PBEsol run on Si: the Si(001) surface with 1 N and 3 H added, structure e87e4b finished: energy from the start = -0.35 eV